Simulation summary

r2SCAN0 gives Sr26PbO27 (Fm-3m) a formation energy of -2.88 eV per atom.

DFT (r2SCAN) predicts that LiCa2Pd3 (R-3m) has a net magnetic moment of 0.00 μB per atom.

r2SCAN+rVV10 predicts that a (001)-oriented surface of CaAl(HAsO4)(AsO4)·2H2O (P21) has an ionization potential of 7.71 eV.

DFT (r2SCAN) predicts that Sr7Al16SnSi16O64 (P-3) has a net magnetic moment of 0.00 μB per atom.

the study of adsorption in HSE06 (starting from r2SCAN's structures) gives a (10-11)-oriented surface of CsMo6Se7 (R-3) (remark: at this coverage) an adsorption energy of H by HSE06 of 0.02 eV, an adsorption energy of OH by HSE06 of 0.388 eV and an adsorption energy of H less that of OH by HSE06 of -0.37 eV.

r2SCAN+rVV10 gives La2Ir2Sn (P4/mbm) a volume of 23.4 Å³ per atom.

DFT (r2SCAN) predicts that a (010)-oriented surface of Ti10O13 (C2/m) has a work function of 2.30 eV.

DFT (r2SCAN) gives a (01-18)-oriented surface of heterogenite (cobalt oxide hydroxide) (R-3m) (treated as non-magnetic) a surface energy of 1.21 J/m².